formula & space group & theory & formation enthalpy [eV per atom] \\
\hline
WReS2Se2 & P-6m2 & LDA & -0.53 \\
SrCdOTe & Cmcm & GGA-PBE & -1.29 \\